Crystal & System & Theory & Remark & Reacting Si-N distance at the transition state [Å] & Reacting Hf-O distance at the transition state [Å] & Reacting Si-O distance at the transition state [Å] & Reacting Hf-N distance at the transition state [Å] \\
\hline
amorphous SiO2 surface bearing 4.1 OH groups per nm² & reaction O-[C3H9Si]* + Hf(NEtMe)4 → O-Hf(NEtMe)3* + [C3H9Si]NEtMe (Hf(NEtMe)4 = tetrakis(ethylmethylamido)hafnium) at a full inhibitor layer of (dimethylamino)trimethylsilane (bound by SiMe3(NMe2) + H* → SiC3H9* + C2H7N; 2.8 per nm²), less one molecule per cell,, 1.45 nm² cell & r²SCAN+rVV10 & one patch of a glass that a learned potential made; the slab has a lower form & 2.12 & 2.76 & 1.91 & 2.15 \\